Simulation summary

Ba$_{2}$ZrO$_{4}$ (001)/Sb$_{2}$Se$_{3}$ (101) stack / r²SCAN+rVV10 with HSE06 band edges / valence band offset of Ba$_{2}$ZrO$_{4}$ with respect to Sb$_{2}$Se$_{3}$ 0.439 eV / conduction band offset of Ba$_{2}$ZrO$_{4}$ with respect to Sb$_{2}$Se$_{3}$ 3.71 eV
cubic LaAlO$_{3}$ (110)/CaMg$_{2}$As$_{2}$ (0001) stack / r²SCAN+rVV10 with HSE06 band edges / valence band offset of LaAlO$_{3}$ with respect to CaMg$_{2}$As$_{2}$ -3.56 eV / conduction band offset of LaAlO$_{3}$ with respect to CaMg$_{2}$As$_{2}$ -0.538 eV
P-3m1 SnSe2(0001) on Pna21 MgGeN2(100) / r²SCAN+rVV10 with HSE06 band edges / valence band offset of SnSe$_{2}$ with respect to MgGeN$_{2}$ 0.885 eV / conduction band offset of SnSe$_{2}$ with respect to MgGeN$_{2}$ -2.01 eV
Si$_{3}$Ge (210) [diamond structure (310)]/CdSiAs$_{2}$ (110) stack / r²SCAN+rVV10 with HSE06 band edges / valence band offset of Si$_{3}$Ge with respect to CdSiAs$_{2}$ 0.604 eV / conduction band offset of Si$_{3}$Ge with respect to CdSiAs$_{2}$ -0.0247 eV
cubic HfO$_{2}$ (110)/Ca$_{3}$VN$_{3}$ (100) stack / r²SCAN+rVV10 with HSE06 band edges / valence band offset of HfO$_{2}$ with respect to Ca$_{3}$VN$_{3}$ -3.70 eV / conduction band offset of HfO$_{2}$ with respect to Ca$_{3}$VN$_{3}$ -0.172 eV
Ba$_{4}$As$_{2}$O (110)/BiI$_{3}$ (01-12) stack / r²SCAN+rVV10 with HSE06 band edges / valence band offset of Ba$_{4}$As$_{2}$O with respect to BiI$_{3}$ 1.64 eV / conduction band offset of Ba$_{4}$As$_{2}$O with respect to BiI$_{3}$ 0.768 eV
BiOCl (001)/TmOI (001) stack / r²SCAN+rVV10 with HSE06 band edges (remark: 4f levels left out) / valence band offset of BiOCl with respect to TmOI -1.57 eV / conduction band offset of BiOCl with respect to TmOI -2.22 eV
La$_{2}$O$_{2}$Te (103)/ScNiSb (110) stack, coincidence cell 2 / r²SCAN+rVV10 with HSE06 band edges / valence band offset of La$_{2}$O$_{2}$Te with respect to ScNiSb -1.10 eV / conduction band offset of La$_{2}$O$_{2}$Te with respect to ScNiSb 1.16 eV
P-3m1 SrMg2Sb2(0001) on P3221 SiO2(10-10) / r²SCAN+rVV10 with HSE06 band edges / valence band offset of SrMg$_{2}$Sb$_{2}$ with respect to SiO$_{2}$ 4.61 eV / conduction band offset of SrMg$_{2}$Sb$_{2}$ with respect to SiO$_{2}$ -1.96 eV
RbI (110)/InP (110) stack / r²SCAN+rVV10 with HSE06 band edges / valence band offset of RbI with respect to InP -1.97 eV / conduction band offset of RbI with respect to InP 1.25 eV
Pm-3m LaAlO3(100) on I4/mmm Ba4As2O(001) / r²SCAN+rVV10 with HSE06 band edges / valence band offset of LaAlO$_{3}$ with respect to Ba$_{4}$As$_{2}$O -3.57 eV / conduction band offset of LaAlO$_{3}$ with respect to Ba$_{4}$As$_{2}$O 0.163 eV
BaAgSb (0001)/BeO (11-20) stack / r²SCAN+rVV10 with HSE06 band edges / valence band offset of BaAgSb with respect to BeO 6.95 eV / conduction band offset of BaAgSb with respect to BeO -2.29 eV